Formula, Symmetry, Case, Method, Remark, Result
a parallel bilayer of WSi2N4 in AbBcBbA AbBcBbA stacking, -, "at -2% biaxial strain, sites lettered from the bottom, anions in capitals", optB86b-vdW, not checked against measurements, energy relative to AbBcBbA BcCaCcB stacking 51.83 meV per unit cell; interlayer spacing between the facing atomic planes 3.424 Å
"•N≡Ga3 dangling bond with an added F, near the interface of Al2O3 on Al0.25Ga0.75N(0001)", -, "1.2 Å deep in Al0.25Ga0.75N, interface 2, N-face (000-1) Al0.25Ga0.75N/Al2O3", hybrid DFT (HSE06), "one site in one model; the site was built around H, so may be tight; a lower structure may be missing; the passivant doesn't stay bonded at the defect; the defect moves or rebonds away from this site; its depth differs with its charge; not checked against measurements", binding energy (positive if bound) relative to a free F atom (charge -1 before and after) 2.87 eV; binding energy (positive if bound) relative to a free F atom (Fermi level at mid-gap of Al0.25Ga0.75N) 2.87 eV; binding energy (positive if bound) relative to a free F atom (Fermi level at the CBM of Al0.25Ga0.75N) 4.65 eV
AlAs, "F-43m, cubic", "primary knock-on aluminum atom, PKA bonded to 4 As, 144-atom supercell, 0 K, recoil along [1 1 0.17], 28° from the direction to a bonded neighbor, impact parameter 0.5 Å relative to the Al atom 4.0 Å ahead", r²SCAN molecular dynamics, not checked against measurements, "threshold displacement energy (for any lasting damage) 16.4 eV; threshold displacement energy (for a Frenkel pair, not necessarily of the struck atom) 16.4 eV"
elementary reaction AlCpCl2* → AlCl2* + (Cp)* at the Al/Rh-terminated (110) face of RhAl, -, -, RPBE//rev-vdW-DF2, "an adsorbate's ring lies on the surface, and has nearly left its metal", activation barrier from the adsorbed reactant 0.18 eV
ZrO2 with the monoclinic P21/c structure and dual cation substitution by Al (6.25%) and Ta (6.25%), -, "Zr28Al2Ta2O64 SQS supercell, one configuration, matched to the polar phase's (001) plane at 0% biaxial strain, own lowest-energy orientation", r²SCAN+rVV10, not checked against measurements, energy relative to the polar Pca21 film -18.7 meV per formula unit
OH_ad on the CoAl(110) facet terminated by both Al and Co and already bearing O adatoms at an areal density of 13.2 nm⁻², -, supercell area of 0.91 nm², r²SCAN+rVV10//rev-vdW-DF2, "the same calculation in rev-vdW-DF2 missed its lab check on clean surfaces; the surface itself rearranges; the energy of spin polarization is rev-vdW-DF2's; the layer rearranges into a higher form than its reference, and a lower one may exist; an adsorbed state may be short-lived; may include a further rebuilding of the surface; the slab's lower magnetic state isn't used", formation energy (against H2O(g) and H2(g)) -2.40 eV
AlN, "P63mc, hexagonal", "decohesion between adjacent (10-11) planes, wurtzite, cleavage between layers 0.39 Å apart, Al/Al terminations", DFT (r2SCAN), -, traction (at a rigid opening of 1.4 Å) 36.4 GPa; traction (at a rigid opening of 1.9 Å) 18.4 GPa; traction (at a rigid opening of 2.6 Å) 4.28 GPa; traction (at a rigid opening of 3.6 Å) 0.99 GPa
HfZrO4, "Pc, monoclinic", "N–Ti defect pair (N(O)–Ti(Hf)), polar orthorhombic phase, Hf and Zr in alternate (001) planes, charge 0, spin 1/2, on the O site with 2 Hf and 1 Zr at a mean 2.11 Å, about C1 symmetry, nucleus: O with 2 Hf at 2.03 to 2.16 Å and 1 Zr at 2.16 Å, 2.69 Å from the atom with the most spin", DD-PBE0 on HSE06 geometries, this charge is never the stable one, isotropic ¹⁷O hyperfine coupling a -12.2 MHz; axial ¹⁷O hyperfine coupling b (A∥ = a + 2b) -6.71 MHz; quadrupole coupling eQVzz/h of ¹⁷O 1.67 MHz; net spin on the atom (in its Voronoi cell) 0.039 electrons
Ni3Si, "Pm-3m, cubic", "Mn dissolved, chemical-potential range limited by precipitation of the pure elements or by vacancies forming spontaneously, without other compounds as competing phases", optB86b-vdW on r²SCAN geometries, not checked against measurements, "equilibrium activation energy of diffusion as an interstitial, from its most stable site (Ni-rich) 4.25 eV; equilibrium activation energy of diffusion as an interstitial, from its most stable site (Si-rich) 4.43 eV"
pristine W(110) surface, -, "reaction NH2* → NH* + H* (ligand's decomposition on a metal; following NH3 → NH2* + H), 1.13 nm² supercell", r²SCAN+rVV10, not checked against measurements, "reaction energy -1.08 eV; reaction energy (to the product, at the best site found) -1.14 eV"
amorphous In-Zn oxide (In:Zn = 1:3), -, hydroxyl's O at interstitial H (charge +1), LAK with a full core hole on r²SCAN geometries, such values missed their lab check; a learned potential made the glass; some sites include a lasting rearrangement of the glass, "onset of the O K-edge absorption (where the cross-section reaches 0.25 Mb, with 1 eV broadening, calibrated to ZnO's measured peak, mean over the 8 sites where it's bonded to 1 In and 2 Zn) 533.44 eV; onset of the O K-edge absorption (where the cross-section reaches 0.25 Mb, with 1 eV broadening, calibrated to ZnO's measured peak, mean over the 12 sites where it's bonded to 3 Zn) 533.60 eV; centroid of the O K-edge absorption (over 528 to 548 eV, with 1 eV broadening, calibrated to ZnO's measured peak, mean over 31 sites) 539.43 eV; centroid of the O K-edge absorption (over 528 to 548 eV, with 1 eV broadening, calibrated to ZnO's measured peak, lowest of 31 sites) 538.81 eV; centroid of the O K-edge absorption (over 528 to 548 eV, with 1 eV broadening, calibrated to ZnO's measured peak, highest of 31 sites) 540.07 eV; scatter (1σ) of the centroid of the O K-edge absorption (over 31 sites) 0.26 eV"
the reaction MoCp(CO)2(NO)* → Mo(cyclo[CCHCHCHCH])(CO)2(NO)* + H* on Mo(110) precovered with 4.6 NH per nm², -, 1.75 nm² cell, harmonic transition-state theory on optB88-vdW//rev-vdW-DF2, "the same calculation in rev-vdW-DF2 missed its lab check on clean surfaces' barriers; the barrier may be far too high, as the path may not begin at the reactant's lowest pose; may be too fast, as any rise to the separated fragments isn't counted", "log10 of the reaction probability per collision from the gas (300 °C, if the layer doesn't block it) 0.0"
zincite (ZnO), -, "substitutional Bi on the Zn site (Bi(Zn)), charge +2, spin 1/2, about C3v symmetry, nucleus: Bi with 4 O at 2.10 to 2.11 Å, part of the defect, 2.1 Å from the atom with the most spin", PBEsol on HSE06 geometries, another electronic state than HSE06's; not a gapped ground state in this method, net spin on the atom (in its Voronoi cell) 0.059 electrons
O vacancy near the o-HfO2(100)/a-Al2O3 interface, -, "4.2 Å from interface 1 in a-Al2O3, coordinated by 3 Al", hybrid DFT (HSE06), one site in one model; this method missed its lab check, isotropic Al-27 hyperfine coupling of the atom with the most spin (charge state +1) 799.3 MHz
OH-terminated α-cristobalite SiO2(101) with 4.9 single Si-OH groups per nm², -, "band of the Si-O stretch of OH bonded to Si (mixed with the motion of the slab's own bonds; bend of OH bonded to Si; the lower in wavenumber of 2 such; one mode per cell) at the reacting site after the step O-HfI3* + H → O-HfI2* + HI (earlier: HfI4 binds at O-H and loses I as HI), 1.6 nm² surface cell", r²SCAN+rVV10, "the product may have lower forms; less sure, as it couples to atoms that were held", share of the named motion in the band 61 %
AlP, "F-43m, cubic", "Mg_Al substitutional defect at a 30° Shockley partial with Al core, Burgers vector 1/6⟨112⟩, line along ⟨110⟩, glide plane (111), core structure: glide set, with its core atoms paired along the line, one defect per 15.5 Å of line", dielectric-dependent r²SCAN hybrid on r²SCAN geometries, "the same calculation in r2SCAN missed its lab check in Si; includes the potential of a charged line, which depends on the cell", "binding energy to the dislocation (positive if they attract, Fermi level 55% of the way up the gap, charge +1 at the core and -1 in the bulk) 1.02 eV"
zinc-blende SiGe, F-43m, "vacancy of Si next to interstitial O, an ordered alloy, net spin 1 μB at charge -1 and 0 μB at charge -2", HISS, "the same atoms are lower as another defect; from an extrapolated curve; such barriers missed their lab check, and real ones can be far lower", classical capture barrier from the configuration-coordinate curves (hole capture at charge -2) 1.57 eV
gaseous RhS, -, name: rhodium monosulfide, binary-encounter-Bethe (BEB) theory on G0W0 levels//ωB97X-D3(BJ), not checked against measurements, "electron-impact ionization rate coefficient (Maxwellian electrons, kT = 2 eV) 9e-16 m³/s; electron-impact ionization rate coefficient (Maxwellian electrons, kT = 3 eV) 5.4e-15 m³/s; electron-impact ionization rate coefficient (Maxwellian electrons, kT = 5 eV) 2.6e-14 m³/s; electron-impact ionization rate coefficient (Maxwellian electrons, kT = 10 eV) 1e-13 m³/s"
a-InZnO (In:Zn = 5:1), -, "O atom (neighbours In at 2.13 Å (which has 5 O), In at 2.13 Å (6 O), In at 2.17 Å (4 O), Zn at 2.21 Å (5 O); 2.9 Å from the defect) at an O vacancy with one H 2.3 Å away (charge 0; as H on metal; the missing O was bonded to 3 In; the metals nearest to the vacant site are In at 1.9 Å, In at 2.1 Å, In at 2.2 Å, In at 2.9 Å and In at 3.3 Å)", LAK on r²SCAN geometries, a learned potential made the glass; it may ionize in a larger cell; this form is never the stable one in HSE06, net s spin on the atom (in its PAW sphere) 0.005 electrons; net p spin on the atom (in its PAW sphere) 0.046 electrons
amorphous In-Ga-Zn oxide (In:Ga:Zn = 2:3:1), -, "Ga atom (bonded to 5 O; 3.81 Å from the defect) at interstitial H (charge -1; as a hydroxyl; nearest metals In at 2.6 Å, Ga at 2.8 Å, In at 2.9 Å, Ga at 3.0 Å and In at 3.1 Å)", HSE06 on r²SCAN geometries, "such values missed their lab check; a learned potential made the glass; metals trap two of the electrons, and in HSE06 such forms are almost never as stable as charge +1; includes a lasting rearrangement of the glass", quadrupole coupling C_Q of ⁷¹Ga 10.0 MHz
reaction Ni(tmeda)Cl2* → NiCl2* + tmeda* on Ni/Si-terminated NiSi(111) precovered with 2.6 H per nm², -, "1.54 nm² cell, tmeda: tetramethylethylenediamine", harmonic transition-state theory on RPBE//rev-vdW-DF2, "an adsorbed state may be short-lived; the path may rise further; only an estimate, as no saddle converged; may be too fast, as any rise to the separated fragments isn't counted; may be bound too weakly, as this method favours another spin", log10 of the forward rate constant in s⁻¹ (200 °C) 10.2; log10 of the forward rate constant in s⁻¹ (300 °C) 10.6; log10 of the forward rate constant in s⁻¹ (400 °C) 10.9
wurtzite Zn0.67Mg0.33O(0001) sandwiched between short-circuited Ru(0001) electrodes, -, "8 cation planes thick, ordered alloy with zigzag chains of the rarer cation, hcp Ru strained to fit the film, abrupt single-domain model, at the interface that the polarization points away from", r²SCAN+rVV10, not checked against measurements, areal density of contacts from the film's Mg to the electrode's Ru 7.3 per nm²; shortest length of contacts from the film's Mg to the electrode's Ru 2.88 Å; mean length of contacts from the film's Mg to the electrode's Ru 3.10 Å
NbSi2, "P6222, hexagonal", "migration of the H interstitial, highest-lying saddle-point configuration for hydrogen migration in the [001] direction, with 2 Si and 1 Nb beside the migrating atom", DFT (r2SCAN), -, vibrational energy ħω of H in the fixed host (lower of two modes across the path) 169 meV; vibrational energy ħω of H in the fixed host (higher of two modes across the path) 209 meV
a-GaZnO (Ga:Zn = 5:1), -, "Ga atom (bonded to 4 O; 3.23 Å from the defect) at an O vacancy holding one H (charge -1; as H on metal; the missing O was bonded to 2 Ga and 1 Zn; nearest metals Ga at 1.4 Å, Ga at 1.8 Å, Zn at 2.8 Å, Ga at 3.2 Å and Ga at 3.3 Å)", LAK on r²SCAN geometries, such values missed their lab check; a learned potential made the glass; metals trap two of the electrons, quadrupole coupling C_Q of ⁷¹Ga 7.9 MHz
NiSi2, "Fm-3m, cubic", "vacancy-mediated Ti diffusion, replacing nickel, with a nickel-site vacancy as its partner", DFT (r2SCAN), not checked against measurements, solute-vacancy binding energy (positive if they attract) 0.58 eV
HfN, "Fm-3m, cubic", Cl bound to the Hf vacancy, PBEsol on rescaled r²SCAN geometries, "not checked against measurements; the small cell strains the interstitial, raising its energy", log10 of the vacancies per host atom needed to trap half of the Cl (100 °C) -55.3; log10 of the vacancies per host atom needed to trap half of the Cl (400 °C) -30.9; log10 of the vacancies per host atom needed to trap half of the Cl (800 °C) -19.5
gaseous CF3CF=CH2, -, "name: 2,3,3,3-tetrafluoropropene", G0W0@ωB97X-D3(BJ)//ωB97X-D3(BJ), -, "binding energy of occupied level 1 (counted from the highest, with levels of like energy grouped) 11.3 eV; binding energy of occupied level 2 (counted from the highest, with levels of like energy grouped) 14.1 eV; binding energy of occupied level 3 (counted from the highest, with levels of like energy grouped) 15.4 eV; binding energy of occupied level 4 (counted from the highest, with levels of like energy grouped) 15.6 eV; binding energy of occupied level 5 (counted from the highest, with levels of like energy grouped) 16.1 eV; binding energy of occupied level 6 (counted from the highest, with levels of like energy grouped) 16.3 eV"
SrTiO3 in the cubic Pm-3m structure with 12.5% of the Ti atoms replaced by Sb (2.1×10²¹ cm⁻³), -, "neutral dopants in a periodic supercell, undoped r2SCAN lattice parameters, without SOC", DFT (r2SCAN), not checked against measurements; forms that distort the whole host were lower, "dopant scattering potential for electrons (rms matrix element times cell volume, between states 0.80 Å⁻¹ apart and 0.09 eV from the band edge) 71 eV Å³"
bare MgO(100), -, "ligand transfer O* + SOF2 → O-SOF* + F*, which hands F to a top Mg atom (originally bonded to 5 O), 1.41 nm² cell", r²SCAN+rVV10, -, zero-point correction to the adsorption energy before reaction 0.04 eV
an N dangling bond (backed by three Ga) with added Cl near the interface of Si3N4 on the polar faces of Al0.25Ga0.75N, -, "1.0 Å into the Al0.25Ga0.75N from interface 2, the N face, (000-1), of Al0.25Ga0.75N against Si3N4", DFT (r2SCAN), "one site in one model; the site was built around H, so may be tight; a lower structure may be missing; the passivant doesn't stay bonded at the defect; the defect moves or rebonds away from this site; not checked against measurements", "passivation reaction energy (negative if exothermic) exchanging atoms with Cl2 molecules (Fermi level at mid-gap of Al0.25Ga0.75N) 1.15 eV; passivation reaction energy (negative if exothermic) from HCl, releasing 1/2 H2 (Fermi level at mid-gap of Al0.25Ga0.75N) 2.12 eV"
outward diffusion of P at the Si-terminated TaSi2(10-12) surface, -, "1.0 P atoms/nm², from its most stable site 2.15 to 4.3 Å deep to that up to 2.15 Å deep", RPBE on rescaled rev-vdW-DF2 geometries, "not checked against measurements; metastable, as a structure with a displaced host atom lies over 1 eV lower; a lower route may have been missed; the saddle leads to a state with a displaced host atom; not the effective barrier, as the route passes a lower minimum that would trap the atom", energy of the saddle point relative to the starting site (without zero-point energy) 0.18 eV
tetragonal rutile SnO2, -, "substitutional Os on the Sn site (Os(Sn)), charge +1, spin 3/2, about D2h symmetry, nucleus: O with 1 Os at 1.98 Å and 2 Sn at 2.12 Å, 1.98 Å from the atom with the most spin, mean of 2 alike", PBEsol on HSE06 geometries, -, isotropic ¹⁷O hyperfine coupling a -0.24 MHz; axial ¹⁷O hyperfine coupling b (A∥ = a + 2b) -4.13 MHz; quadrupole coupling eQVzz/h of ¹⁷O 6.05 MHz; net spin on the atom (in its Voronoi cell) 0.126 electrons